First-principles data

We ran r²SCAN+rVV10 on the Ti₄RhCo(101) surface (#123) (11.4 Å thick) (remark: doubtful: it includes the strain energy of another functional's geometry) and found that its surface energy per unit area is 2.73 J m⁻².

We ran PET-OMat-S (machine-learned potential) on the (110) surface of WCr (Pm-3m) (8.5 Å film) and found that its surface energy per unit area is 3.22 J m⁻².

We ran HSE06 on the CaSc₄Ga₅(110) surface (#123) (4.8 Å thick) (remark: doubtful: it includes the strain energy of another functional's geometry) and found that its surface energy per unit area is 1.05 J m⁻².

We ran PET-OMat-S (machine-learned potential) on the PbCdSe₂(10-10) surface (#186) (11.0 Å thick) and found that its surface energy per unit area is 0.12 J m⁻².

When the BaAgSi(100) surface (#71) (4.5 Å thick) is calculated with HISS (remark: doubtful: it includes the strain energy of another functional's geometry), the surface energy per unit area is 0.67 J m⁻².

When the Ca₂Zn₃Ge(110) surface (#26) (7.6 Å thick) is calculated with HISS (remark: doubtful: it includes the strain energy of another functional's geometry), the surface energy per unit area is 1.16 J m⁻².

We ran WC on the α-sodium metavanadate(001) surface (11.1 Å thick) (remark: doubtful: it includes the strain energy of another functional's geometry) and found that its surface energy per unit area is 0.45 J m⁻².

When the (010) surface of MgCd2STe2 (Imm2) (19.9 Å film) is calculated with TM (remark: doubtful: it includes the strain energy of another functional's geometry), the surface energy per unit area is 0.30 J m⁻².

We ran r2SCAN on the Ca₂PF(010) surface (#59) (4.2 Å thick) and found that its surface energy per unit area is 0.70 J m⁻².

We ran PBEsol on the Hf₂TaRu(110) surface (#123) (9.1 Å thick) and found that its surface energy per unit area is 2.18 J m⁻².

When the Sc₂TiZn₃(110) surface (#123) (9.1 Å thick) is calculated with PBEsol, the surface energy per unit area is 1.61 J m⁻².

When the TiCoGe₂(100) surface (#129) (5.5 Å thick) is calculated with optPBE-vdW (remark: doubtful: it includes the strain energy of another functional's geometry), the surface energy per unit area is 1.79 J m⁻².

When the (100) surface of Ru2Co3 (C2/m) (3.6 Å film) is calculated with r²SCAN+rVV10 (remark: doubtful: it includes the strain energy of another functional's geometry), the surface energy per unit area is 2.95 J m⁻².

When the Ti₃TaCoAl₅(110) surface (#99) (4.0 Å thick) is calculated with PBEsol (remark: doubtful), the surface energy per unit area is 1.96 J m⁻².

We ran optB86b-vdW on the La₂Ni₂Sn(100) surface (#127) (11.2 Å thick) (remark: doubtful: it includes the strain energy of another functional's geometry) and found that its surface energy per unit area is 1.31 J m⁻².

We ran r²SCAN+rVV10 on the RbLiCl₂(100) surface (#129) (7.1 Å thick) and found that its surface energy per unit area is 0.30 J m⁻².

When the (11-20) surface of CaAu2AgAl2 (P-3m1) (4.4 Å film) is calculated with PBEsol, the surface energy per unit area is 1.12 J m⁻².

We ran PET-MAD-S 1.6 (machine-learned potential) on the Sn₂Te₅(010) surface (#12) (10.7 Å thick) and found that its surface energy per unit area is 0.31 J m⁻².

When the ilmenite-type zinc metasilicate(11-20) surface (#148) (7.1 Å thick) is calculated with HSE06, the surface energy per unit area is 1.12 J m⁻².

We ran SCAN+rVV10 on the YbAuSb(10-10) surface (#186) (12.1 Å thick) (remark: doubtful: it includes the strain energy of another functional's geometry) and found that its surface energy per unit area is 1.22 J m⁻².

We ran r2SCAN on the Zr₂Ni₂GeSb(110) surface (#122) (4.2 Å thick) and found that its surface energy per unit area is 1.70 J m⁻².

When the (100) surface of MgPt5Ag2 (I4/mmm) (7.9 Å film) is calculated with PBEsol, the surface energy per unit area is 1.85 J m⁻².

When the AlBiS₂(11-20) surface (#166) (7.0 Å thick) is calculated with PET-OMAD-S (machine-learned potential), the surface energy per unit area is 0.42 J m⁻².

We ran r2SCAN on the (0001) surface of PdAu8Zn6 (R-3) (10.6 Å film) and found that its surface energy per unit area is 0.81 J m⁻².

We ran r²SCAN+SOC on the (110) surface of Y3Cu2Zn4 (C2/m) (7.9 Å film) (remark: doubtful: it includes the strain energy of another functional's geometry) and found that its surface energy per unit area is 1.29 J m⁻².

We ran HSE06 on the (001) surface of W2Pt4Ni3 (C2/m) (15.1 Å film) (remark: doubtful: it includes the strain energy of another functional's geometry) and found that its surface energy per unit area is 2.48 J m⁻².

We ran r²SCAN+D3(BJ) on the (010) surface of AgOF (C2/m) (7.2 Å film) (remark: doubtful: the cell's symmetry or starting geometry may have kept it from a lower structure) and found that its surface energy per unit area is 0.35 J m⁻².

We ran PBEsol on the Al₃BNP₃(010) surface (#8) (7.0 Å thick) and found that its surface energy per unit area is 0.65 J m⁻².

We ran MACE-MPA-0 (machine-learned potential) on the (110) surface of Sc4FeZn3 (P4/mmm) (9.1 Å film) and found that its surface energy per unit area is 1.29 J m⁻².

When the (001) surface of NbCoSi (P4/nmm) (18.5 Å film) is calculated with vdW-DF-cx (remark: doubtful: it includes the strain energy of another functional's geometry), the surface energy per unit area is 2.78 J m⁻².

When the Ga₃Al₂N₂Sb₃(010) surface (#8) (7.7 Å thick) is calculated with vdW-DF3-opt2 (remark: doubtful: it includes the strain energy of another functional's geometry), the surface energy per unit area is 0.25 J m⁻².

We ran PBEsol on the Ti₂FeCoSb₂(11-20) surface (#160) (4.1 Å thick) and found that its surface energy per unit area is 1.71 J m⁻².